| Crystal | System | Method | ZPL position for electron capture by a center of charge +1 [eV] |
|---|---|---|---|
| zinc-blende GeSi | substitutional rhodium impurity at the germanium site (RhGe) | r2SCAN with HSE06 band edges | 0.73 |